Calculated properties

We ran r2SCAN+rVV10 on the GaSe-type In$_2$SSe bilayer (upper layer S-In-In-Se, lower layer Se-In-In-S, from the bottom) sliding from AbbA BccB to AbbA CaaC stacking (atomic planes listed from the bottom, A/B/C for anions and a/b/c for cations) (remark: not checked against measurements) and found that its area-normalized sliding barrier is 1.691 meV/Å², its interlayer shear strength is 376 MPa, its 2D elastic tensor component C$_{11}$ of one layer is 63.2 N/m and its 2D elastic tensor component C$_{12}$ of one layer is 18.8 N/m.
We ran r2SCAN+rVV10 on a bilayer of GaSe-type GaInTe2 (Te-Ga-In-Te from the bottom) on GaSe-type GaInTe2 (Te-In-Ga-Te from the bottom) sliding from AbbA BccB to AbbA CaaC stacking (atomic planes listed from the bottom, A/B/C for anions and a/b/c for cations) (remark: not checked against measurements) and found that its area-normalized sliding barrier is 1.398 meV/Å², its 2D elastic tensor component C$_{11}$ of one layer is 56.8 N/m and its 2D elastic tensor component C$_{12}$ of one layer is 14.6 N/m.